Crystal & Method & Remark & Trans-sheet penetration energy barrier measured from the as-landed position [eV] \\
\hline
single Ru atom on free-standing graphene with a V_C monovacancy, 2% biaxial tensile strain & r²SCAN+rVV10 & not checked against measurements; leaving the opening costs more & 3.07 \\